First-principles data

Calculations on Ca2As2O7 (space group P-1) with r²SCAN yield a hole mass 13° off the ab-plane normal of 3.4 m_0, a hole effective mass at 14° from the a axis of 7.4 m_0 and an effective mass of holes at 5° to the ac-plane normal of 40 m_0.
With r²SCAN, we obtain for YScTeS (space group R3m) a first-neighbor distance r(Sc–S) of 2.65 angstrom, a first-neighbor distance r(Y–S) of 2.70 angstrom and a first-neighbor distance r(Sc–Te) of 3.01 angstrom.
With r²SCAN+rVV10, we obtain for CrTaSe5 (space group P21/m) an average QTAIM charge of Cr of 1.24 e, an average QTAIM charge of Ta of 1.81 e and an average QTAIM charge of Se of -0.61 e.
With r²SCAN+U, we obtain for Rb5Np2Cl12 (space group P-1) a first-neighbor distance r(Np–Cl) of 2.68 angstrom and a first-neighbor distance r(Rb–Cl) of 3.14 angstrom.